Calculated properties

Ga<sub>3</sub>Ti<sub>2</sub> [Fdd2] / r²SCAN / mean Bader effective charge Q<sub>B</sub> of Ti: 1.17 e / mean Bader effective charge Q<sub>B</sub> of Ga: -0.78 e
CsEr2Ag3Te5 [Cmcm] / r²SCAN+rVV10 / 5p-projected electron count per Cs site in the occupied bands: 6.0 / centre of gravity of the occupied Cs 5p states with respect to the top of the valence band: -8.83 eV / 4d-projected electron count per Ag site in the occupied bands: 9.9 / centre of gravity of the occupied Ag 4d states with respect to the top of the valence band: -4.39 eV / 5d-projected electron count per Er site in the occupied bands: 1.9 / 5s-projected electron count per Te site in the occupied bands: 1.7